Simulation summary

At the HSE06@PBE level, ordered Hf₀.₅Zr₀.₅O₂ in P4̄m2 (uniaxial strain ε = +0.8% along [110]) shows a theoretical VBM–CBM gap of 6.25 eV.
According to HSE06, a two-dimensional (2D) nanosheet of ZrAsBr (+4% equibiaxial in-plane strain) has a theoretical VBM–CBM gap of 2.53 eV.
At the PBE level, In3Al2As2Sb3 in R3m (+1% biaxial strain in the (0001) plane) shows a theoretical VBM–CBM gap of 0.00 eV.
At the PW91 level, AlBAsSb in R3m (under biaxial strain of +1.5% in the (0001) plane, other dimensions fixed) shows a theoretical VBM–CBM gap of 0.00 eV.
At the PBEsol level, Ba₃SeTe₂ in P3m1 (P3m1 configuration, 12% heteroatomic pairs) shows a theoretical VBM–CBM gap of 1.55 eV.
According to GW (G0W0@PBE), AlYO₃ in R3̄c has a theoretical VBM–CBM gap of 7.15 eV.
At the RPBE+D3 level, K4Cl3Br in R-3m (+3% biaxial strain in the (0001) plane) shows a theoretical VBM–CBM gap of 5.05 eV.
At the HSE06@PBE level, ordered MgTe₀.₂₅Se₀.₇₅ in P4̄3m shows a theoretical VBM–CBM gap of 2.94 eV.